Q: What does r2SCAN give for the KLuO2 (11-20) surface (R-3m, No. 166) (thickness t = 8.4 Å)?
A: The E_surf is 1.33 J m-2.